Calculated properties

VOF2 in P21/c / r²SCAN+U / electron effective mass: 2.20 m₀
Tl2OsI2Br4 in C2/m / r²SCAN+rVV10 / E(VB) − E(VB−1) in the spin channel of the valence-band maximum: 0.34 eV
Sr3Cu2Sn7 in Cmmm / DFT-r2SCAN / optical reflectivity R at 450 nm: 54 % / optical reflectivity R at 550 nm: 59 % / optical reflectivity R at 633 nm: 63 % / optical reflectivity R at 650 nm: 64 %
Ba2Ir2In3Sn in Cm / DFT-r2SCAN / unscreened Drude plasma frequency ħω_p: 3.24 eV / minimum principal-axis bare plasma energy ħω_p,min: 2.54 eV / lowest plasmon excitation energy: 11.22 eV / −ε_1/ε_2 at 633 nm: 0.22 / solar absorptance α_s (opaque): 45 % / visible light transmittance of a 10 nm film: 36 %
tetragonal CuIn3P2S2 in #115 / DFT-r2SCAN / Cu-site V_zz: 0.90 ×10²¹ V/m² / EFG asymmetry parameter η at the Cu site: 0.00 / magnitude of C_Q(Cu): 4.80 MHz / highest Cu NQR frequency: 2.40 MHz / P-site V_zz: 0.83 ×10²¹ V/m² / EFG asymmetry parameter η at the P site: 0.33
tetragonal Cs2MnBr5 in #123 / r²SCAN+U+rVV10 / electron mass m* in the basal (ab) plane: 5.1 m₀
monoclinic TlCdIBr2 in #11 / DFT-HSE06 / calculated E_g (direct): 3.45 eV / calculated fundamental gap including spin–orbit effects: 3.13 eV / calculated min. direct gap (incl. SOC): 3.13 eV
monoclinic Hg2InF8 in #12 / r²SCAN+rVV10 / energy above the convex hull: 76 meV atom⁻¹ / cohesive energy (E_coh): 2.91 eV/atom / theoretical density: 6.84 g/cm^3 / E_form (SOC): -1.886 eV/atom
half-Heusler ErNiSb / DFT-r2SCAN (remark: 4f levels left out) / energy above the convex hull: 0.0 meV atom⁻¹ / theoretical density: 9.38 g/cm^3 / E_form (SOC): -1.013 eV/atom
tetragonal Co5ZnGa4 in #123 / DFT-r2SCAN / V/N: 11.7 Å3/atom
TaMoS4 in Cmm2 / r²SCAN+rVV10 / Ta-site V_zz: -16.8 ×10²¹ V/m² / EFG asymmetry parameter η at the Ta site: 0.00 / magnitude of C_Q(Ta): 1287 MHz / highest Ta NQR frequency: 276 MHz / Mo-site V_zz: -6.48 ×10²¹ V/m² / EFG asymmetry parameter η at the Mo site: 0.04
triclinic C9H11ClN2O in #2 / r²SCAN+rVV10 / energy above the convex hull: 156 meV atom⁻¹ / cohesive energy (E_coh): 4.78 eV/atom / theoretical density: 1.42 g/cm^3